Calculated properties

Formula	Case	Functional	Remark	Result
unsupported 6-cation-layer HfO2 (101) slab cleaved from the tetragonal P42/nmc phase	indexed on a 3.6 × 3.6 × 5.2 Å cell, bare, doped with 1 La for Hf and 1 interstitial H per 45 Å² cell, dopants in the middle layers	one-shot HSE06 on r2SCAN+rVV10 orbitals and geometries	not checked against measurements; the doped film is only metastable	solution energy E_sol referenced to h-La2O3, H2O and m-HfO2 0.681 eV per La
vacuum-separated Hf0.5Zr0.5O2 (-111) slab containing 6 cation layers and constructed from the monoclinic structure (space group P21/c)	Hf and Zr in alternate planes, bare, doped with 1 La for Hf and 1 interstitial H per 44 Å² cell, dopants in the outermost cation layer	LDA on r2SCAN+rVV10 geometries	not checked against measurements	solution energy E_sol referenced to h-La2O3, H2O and m-HfO2 -2.014 eV per La; doping-induced change in the vacuum level difference (dopant-side surface minus opposite surface) -1.27 eV
vacuum-separated ZrO2 (-111) slab containing 6 cation layers and constructed from the monoclinic structure (space group P21/c)	bare, doped with 1 La for Zr and 1 interstitial H per 44 Å² cell, dopants in the middle layers	r2SCAN on r2SCAN+rVV10 geometries	not checked against measurements	solution energy E_sol referenced to h-La2O3, H2O and m-ZrO2 0.817 eV per La; vacuum-level step change abs(ΔE_vac(doped) − ΔE_vac(undoped)) 0.58 eV